wurtzite aluminum nitride, Sc–H complex (Sc$_{\mathrm{Al}}$–H$_{\mathrm{i}}$), charge state -1 | r2SCAN | avg. Bader charge (3 N sites, 2.0 Å from defect center) -2.26 e | avg. Bader charge (2 Al sites, 2.3 Å from defect center) 2.41 e | avg. Bader charge (2 Al sites, 2.7 Å from defect center) 2.40 e | avg. Bader charge (3 N sites, 2.9 Å from defect center) -2.38 e | Bader charge on a single N atom at 3.0 Å from the defect centre -2.30 e | Bader charge on a single Al atom at 3.2 Å from the defect centre 2.40 e
bare (0001) β-Si$_{3}$N$_{4}$, surface N atom (bonded to H and 2 Si; 0.3 Å below the adsorbate-free surface's top heavy atom) beside reacted HfCp(NMe2)3 (split into C11H22HfN3 (on N and Si) and H (on N)), coverage = 0.67/nm2 | r2SCAN on r2SCAN+rVV10 geometries (remark: the surface is metastable, as it has a lower form; other products may be lower) | ground-state Bader charge of N -1.96 e | Bader charge on N in the core-hole state, including the charge of the hole -1.57 e